DFT results

RPBE ΔSCF on r2SCAN+rVV10 geometries gives a C atom (in CH3O; bonded to 3 H and O) of reacted MeOH (split into CH3O (on Mo) and H (on Mo)) on adsorbate-free Mo(110) (coverage 0.89 per nm²) (remark: not checked against measurements; other products may be lower) a core-level C 1s binding-energy shift (relative to C bonded to 3 H and O in gaseous MeOH, after adding the adsorbate-free surface's work function) of -1.75 eV. HSE06-D3(BJ)//r2SCAN+rVV10 predicts that the etch step (*O)SiF3 + HF(g) + HF(g) → *OH + HF(g) + SiF4(g) (HF breaking the last Si-O back bond, with a second HF as the proton's relay; once the site has reacted with 1 HF) on α-quartz SiO2(0001) with 9.7 F per nm² (1.44 nm² cell) (remark: not checked against measurements) has a reaction energy (from the separated reactants to the separated products) of -0.09 eV, a reaction energy (from the separated reactants to the adsorbed products, before desorption) of -0.86 eV and a desorption energy of both gaseous products of 0.77 eV. ωB97M-V//ωB97X-D3(BJ) predicts that the gas-phase dissociative ionization e⁻ + BMe3(NCMe) → BMe3⁺ + MeCN + 2 e⁻ (NCMe: acetonitrile) (remark: not checked against measurements) has a thermochemical threshold energy at 0 K of 9.88 eV. hybrid DFT (HSE06) gives Cu on Al's site in α-Al2O3 (R-3c) (charge -1, spin 1/2, about C1 symmetry, nucleus: Cu with 6 O at 1.92 to 2.16 Å, part of the defect and with the most spin) (remark: transition-metal guests' couplings missed their lab check; much of the isotropic part may be the PAW potential's error; the orbital term is left out, and may be large) an isotropic ⁶³Cu hyperfine coupling a of -242 MHz. r2SCAN+rVV10 predicts that a Cr atom (in C4CrO4; bonded to 4 C, and to 3 Ru of the surface) of reacted Cr(CO)6 (split into C4CrO4 (on Ru) and 2 × CO (on Ru)) on adsorbate-free Ru(0001) (coverage 0.99 per nm²) (remark: other products may be lower) has a shortest bond length Cr-C of 1.87 Å, a longest bond length Cr-C of 1.91 Å, a shortest bond length Cr-Ru (to the surface) of 2.38 Å, a longest bond length Cr-Ru (to the surface) of 2.72 Å and a height above the adsorbate-free surface's top heavy atom of 2.1 Å. r2SCAN+rVV10 predicts that the reaction H(g) + H* → H2(g) (abstraction by a radical) at a surface P atom on H-covered InP(001), 2×2 reconstructed (one H on each dimer, 1.39 nm² cell) has a zero-point correction to the reaction energy (from the separated reactants to the separated products) of 0.04 eV. HSE06 on r2SCAN geometries gives an In atom (bonded to 5 O and 1 H; to 5 O without the defect; 1.95 Å from the defect) at interstitial H (charge -1; as H on metal; nearest metals Zn at 1.7 Å, In at 2.0 Å, Ga at 2.4 Å, Zn at 3.0 Å and Ga at 3.1 Å) in InGaZnO4 (amorphous, quench rate = 3 K/ps) (remark: such values missed their lab check, which had only other elements; a learned potential made the glass; usually not the lowest form at this charge; the sign means little, as η is near 1) a quadrupole coupling C_Q of ¹¹⁵In of 235 MHz. r2SCAN+rVV10//rev-vdW-DF2 predicts that *Al(CH3)F2 → *AlF2 + *CH3 on the Al-terminated (110) facet of Al3Ta (remark: this method puts whole depositions too far uphill) has a reaction energy (each species adsorbed separately) of 1.00 eV.